Simulation summary

HSE06+SOC run on Ge/In0.375Al0.625P heterojunction on Ge(110) (remark: this method failed a lab check: barrier for electrons) finished: conduction band offset Ec(In0.375Al0.625P) − Ec(Ge) = 0.090 eV
r2SCAN+rVV10 run on tetragonal Sn (110)/cubic NdSe (100) stack finished: work of separation per unit area = 1.24 J m-2, shortest interatomic distance across the interface = 3.17 Å, contact potential difference (CPD) = 2.00 eV
r2SCAN+rVV10 run on monoclinic NbAs2 (20-1)/orthorhombic InSbS3 (001) stack finished: shortest interatomic distance across the interface = 2.54 Å, interface dipole barrier = 0.24 eV
r2SCAN+rVV10 run on Ni (111)/TaN-terminated Ta2N (−12−11) interface finished: interface spacing = 1.96 Å
r2SCAN+rVV10 with HSE06 band edges run on monoclinic HfS3 (001) covered by bcc Nb (110) (remark: this method failed a lab check: a barrier's change between two metals on one substrate) finished: barrier height ΦBn = 0.02 eV, barrier height ΦBp = 1.92 eV
r2SCAN run on crystalline W3Ti/a-HfO2 interface, with 4.5 interfacial O atoms per nm² (remark: a learned potential made the glass; this method failed its lab check) finished: effective workfunction Φ_eff = 4.002 eV
r2SCAN+rVV10 run on tetragonal Pb2ZrTiO6 (110) [perovskite (100)]/rhombohedral InGaZnO4 (11-20) stack finished: work of separation per unit area = 1.99 J m-2, shortest interatomic distance across the interface = 1.93 Å, interface dipole barrier = -0.22 eV
r2SCAN run on Rh2P on diamond(110) finished: energy per unit interface area = 4.20 J m-2